First-principles data

Formula; Case; Theory; Remark; Shortest bond from adsorbate Mg to surface Mo [Å]
MgCp2 adsorbed on bare Mo(110); coverage 0.89 per nm², intact; vdW-DF2; partly dissociated, with a bond stretched by over 18%; 2.90